[rVV10] monoclinic C2H4N2Se2 (P21/c): mean atomic volume = 13.5 Å³ per atom
[r2SCAN+D3(BJ)] triclinic C6H6N2O2Se (P-1): electron effective mass m* = 2.35 m_e
[MACE-MPA-0 (machine-learned potential)] rhombohedral O6 Sc1 Y3 (R-3), +3% uniaxial deformation along [0001]: energy difference ΔE with respect to the unstrained lattice = 4.917 meV per atom, σ (uniaxial, tension positive) = 3.727 GPa
[DD-r2SCANH] rock-salt strontium oxide (Fm-3m), +3% biaxial strain in (110), no Poisson relaxation: computed Eg (direct) = 6.011 eV; vs expt.: unstrained SrO (NaCl structure, Fm-3m): smallest direct gap 5.79 eV (2 K, at X)
[r2SCAN] cubic Br6 Cs2 Na1 Sb1 (Fm-3m): Poisson's ratio νH in the Hill approximation = 0.270, longitudinal sound velocity vl (polycrystalline) = 2.770 km/s, speed of sound (shear waves, polycrystal) = 1.556 km/s, ΘD (elastic) = 155.0 K
[HSE06] CsCl-type CsBr (Pm-3m): computed Eg (direct) = 5.522 eV; vs expt.: band gap 7.3 eV (CsCl type, mostly low-temperature values)
[MS-B86bl] cubic Sn1 Ti3 (Pm-3m), +2.4% biaxial strain in (110), no Poisson relaxation: DOS within ~0.2 eV of EF = 1.343 states/eV per atom, average Fermi velocity = 1.749 10⁵ m/s, energy difference ΔE with respect to the unstrained lattice = 15.58 meV per atom, average of the two in-plane principal stresses (tension taken as positive) = 6.015 GPa
[TM] tetragonal Au1 Bi2 Ni9 (P4/mmm) (remark: doubtful: it includes the strain energy of another functional's geometry): formation energy from the elements = 0.10 eV per atom
[PBEsol+SOC] VCu3 (Pm-3m), on the lattice of VIr3: total magnetic moment per atom = 0.77 μ_B/atom
[SevenNet-l3i5 (machine-learned potential)] rhombohedral F6 Pd1 Sr1 (R-3): mean atomic volume = 16.0 Å³ per atom
[GW (G0W0@r2SCAN)] triclinic C34H44 (P-1), 3 GPa: computed band gap Eg = 2.89 eV
[MACE-MPA-0 (machine-learned potential)] monoclinic C1 Cr1 N1 Nb1 (C2/m): formation energy from the elements = -0.46 eV per atom